First-principles data

When a •N≡Ga2Al dangling bond with an added F, near the interface of SiO2 on polar-face Al0.25Ga0.75N (depth 1.1 Å in the Al0.25Ga0.75N, N-polar (000-1) face against SiO2, interface 2) is calculated with HISS (remark: one site in one model; shallow levels aren't counted; a lower structure may be missing; the passivant doesn't stay bonded at the defect; the defect moves or rebonds away from this site), the stable charge state at the VBM of Al0.25Ga0.75N is 0.00 e and the stable charge state for the Fermi level at the Al0.25Ga0.75N conduction band minimum is -2 e. When the Ga_Al defect near the Al2O3-on-Al0.25Ga0.75N(0001) interface (1.2 Å into amorphous Al2O3 from interface 2 (N face, (000-1), of Al0.25Ga0.75N), site bonded to 1 N + 4 O) is calculated with HSE06 (remark: one site in one model; shallow levels aren't counted), the stable charge state at the VBM of Al0.25Ga0.75N is 1 e and the stable charge state for the Fermi level at the Al0.25Ga0.75N conduction band minimum is 0.00 e. We ran HISS on interstitial hydrogen near the interfaces of Si3N4 with the two polar faces of Al0.25Ga0.75N (2.0 Å into the amorphous Si3N4 from interface 2, the N face, (000-1), of Al0.25Ga0.75N against Si3N4, bonded to 1 N at charge +1, bonded to 1 N at charge -1) (remark: one site in one model; shallow levels aren't counted; includes a wider rearrangement of the stack; the defect moves or rebonds away from this site; the H stays a proton, with its electrons on the stack's own atoms) and found that its stable charge state at the VBM of Al0.25Ga0.75N is 1 e and its stable charge state for the Fermi level at the Al0.25Ga0.75N conduction band minimum is -1 e.